1. KV3Te3 in P-1, (01-1) surface: r²SCAN+rVV10 specific surface energy 0.32 J m⁻²
2. Sn4Ca in P-3m1: DFT-r2SCAN D_calc 5.16 g cm⁻³, crystal binding energy relative to isolated atoms 3.29 eV atom⁻¹, D(EF) 0.104 per eV per atom
3. GaCr2TiC2 in P63/mmc, double counting: fixed, bands: pbesol, kelvin: 600: PBEsol+DMFT at 600 K with a fixed double counting magnetic-ion character at the poorer band edge in DMFT, set to 0 if gapless or if a wide band determines the gap 0.00 %
4. Nb3As4 in P63/mmc: r²SCAN+rVV10 formation energy per atom -0.61 eV atom⁻¹
5. AlMnSc2B2 in Cm: DFT-r2SCAN formation energy per atom -0.46 eV atom⁻¹
6. Ca2SrH6 in Pnma: DFT-r2SCAN first-step weight loss due to H2 release 1.16 %
7. Ru3Bi5 in P21/m: r²SCAN+rVV10 volume per atom 28.3 Å³ per atom
8. InV2Ta in Cmcm: DFT-r2SCAN net magnetization 0.00 Bohr magnetons per atom
9. Si2O3I2 in P321: derived from diffusion Monte Carlo on cohesion (with LDA's fixed nodes) and from the RPA on formation and cohesion (on r²SCAN's orbitals) RPA underestimation of the cohesive energy 0.30 eV atom⁻¹
10. Ru3Mn4Mo in P-6m2: DFT-r2SCAN shear modulus G 60 GPa, modulus of elasticity 160 GPa
11. NiCa2H6 in I4/mmm: DFT-r2SCAN shear modulus G 55 GPa, modulus of elasticity 129 GPa
12. Ge3Se7 in C2221: r²SCAN+rVV10 formation energy per atom -0.26 eV atom⁻¹
13. BC3N in R3m, ion: Cu, by: interstitial, directions: 1: a learned potential (on structures that it relaxed and DFT didn't) Em (Cu_i, lowest-barrier path, MLIP) 0.02 eV
14. V11Mn8Al5 in C2/m: DFT-PBEsol formation energy per atom -0.17 eV atom⁻¹
15. BiGeRuO7 in C2: r²SCAN+rVV10 (remark: the magnetic order is undecided) net magnetization 0.20 Bohr magnetons per atom
16. Sc2S5 in P-1: r²SCAN+rVV10 D_calc 2.44 g cm⁻³, energy relative to competing phases 52 meV/atom, crystal binding energy relative to isolated atoms 4.93 eV atom⁻¹